First-principles data

At the r2SCAN+rVV10 level, Rb₂ScPuSe₄ (space group P2/m) shows a hole effective density of states (Nv) at 300 K of 1e+19 cm⁻³, a spacing between the uppermost valence band and the next one of like spin of 0.29 eV and an absolute VBM↑–VBM↓ separation of 1.24 eV.
At the r²SCAN level, Mg₂IrAl (space group P6₃/mmc) shows a number of 5d electrons per iridium atom in filled states of 8.5, an occupied Ir 5d band center relative to the Fermi level of -2.69 eV, a number of 3p electrons per aluminum atom in filled states of 2.7 and an occupied Al 3p band center relative to the Fermi level of -3.17 eV.
At the HSE06 + SOC level, ordered HgGeAs₀.₅P₁.₅ (space group C2) shows a hole effective mass along the heaviest direction of 0.46 m0, a m*_DOS,h of 0.25 m0 and a hole effective density of states (Nv) at 300 K of 3.1e+18 cm⁻³.
At the r²SCAN level, SrRu₂Ga₃ (space group Cmcm) shows a PDOS(EF) of strontium 4d orbitals per eV per atom of Sr of 0.30, a PDOS(EF) of ruthenium 4d orbitals per eV per atom of Ru of 0.96, a PDOS(EF) of gallium 4s orbitals per eV per atom of Ga of 0.021 and a PDOS(EF) of gallium 4p orbitals per eV per atom of Ga of 0.24.
According to r²SCAN, BaLa2CoO5 (space group Immm) has an average on-site plus induced spin moment μs per Co of 2.92 μ_B.
According to r2SCAN shifted to the HSE06 gap, TiO2 (space group I4/mmm) has a direct absorption onset at α = 1 μm⁻¹ of 4.01 eV, a calculated offset of the absorption onset above the band gap of 0.91 eV, a direct absorption onset at α = 10 μm⁻¹ of 4.58 eV, an α_dir(589 nm) of 0.00 per μm and a theoretical maximum power conversion efficiency of a 0.5 μm thick solar cell from direct absorption of 0.0 %.
At the r²SCAN level, YPtGeSi (space group Cmcm) shows an EFG tensor eigenvalue Vzz for Y of 3.01 ×10²¹ V/m², a (Vxx − Vyy)/Vzz at the Y site of 0.10, an EFG tensor eigenvalue Vzz for Ge of 8.78 ×10²¹ V/m², a (Vxx − Vyy)/Vzz at the Ge site of 0.50, a magnitude of CQ(Ge) of 41.6 MHz and a Ge NQR frequency ν_NQR (highest line) of 6.80 MHz.
According to r²SCAN, ordered MgW₀.₅Mo₀.₅N₂ (space group P6̄m2) has a heat of formation of -1.1 eV per atom.
According to r²SCAN, Ba₃Au₂In₄ (space group C2/m) has a C11 of 60.8 GPa, a C12 of 33.0 GPa, a C13 of 15.5 GPa, a C22 of 68.0 GPa, a C23 of 30.5 GPa and a C33 of 63.9 GPa.
At the r²SCAN level, BaMg₄Au (space group Pmma) shows a heat of formation of -0.3 eV per atom.
At the r2SCAN+rVV10 shifted to the HSE06 gap level, C₄H₇NO₅ (space group P2₁2₁2₁) shows a RI at 589 nm (along a) of 1.61, a refractive index at 589 nm for light polarized along b of 1.61 and a refractive index for 589 nm light polarised parallel to the c-axis of 1.65.
According to r²SCAN, ScZnIn₂ (space group Cmcm) has a ħω_p (intraband, unscreened) of 4.51 eV, a lowest unscreened intraband plasma energy over electric-field directions of 4.44 eV, a lowest volume plasmon energy Ep of 12.49 eV, a plasmonic quality factor −ε1/ε2 at 633 nm of 0.27, a solar energy absorption of an opaque layer of 36 % and a daylight transmittance of a 10 nm film of 17 %.
According to r²SCAN, V₃PdAu (space group I4mm) (remark: metallic, and in good metals electrons carry most of the heat) has a B/G of 3.04, a longitudinal sound velocity of 4.64 km/s, a shear wave velocity of 2.22 km/s, a Debye velocity of 2.49 km/s, a characteristic Debye temperature Θ of 304 K and a minimum lattice thermal conductivity of 0.85 W/m·K.
According to r2SCAN+U+rVV10, K₃Mn₂GeCl₉ (space group P3̄m1) has a nearest-neighbour bond length d(Mn–Cl) of 2.50 Å, a nearest-neighbour bond length d(Ge–Cl) of 2.59 Å and a nearest-neighbour bond length d(K–Cl) of 3.56 Å.
At the r2SCAN+rVV10 level, BaCu₂BiSb (space group P4/nmm) shows a number of 5p electrons per barium atom in filled states of 6.0, an occupied Ba 5p band center relative to the Fermi level of -13.60 eV, a number of 3d electrons per copper atom in filled states of 9.8, an occupied Cu 3d band center relative to the Fermi level of -2.88 eV, a number of 6s electrons per bismuth atom in filled states of 1.9 and an occupied Bi 6s band center relative to the Fermi level of -11.01 eV.
At the r²SCAN level, La₂AuZn₃ (space group Fmmm) shows a number of 5d electrons per lanthanum atom in filled states of 2.7, an occupied La 5d band center relative to the Fermi level of -2.09 eV, a number of 4f electrons per lanthanum atom in filled states of 0.2, an occupied La 4f band center relative to the Fermi level of -1.45 eV, a number of 5d electrons per gold atom in filled states of 9.6 and an occupied Au 5d band center relative to the Fermi level of -4.91 eV.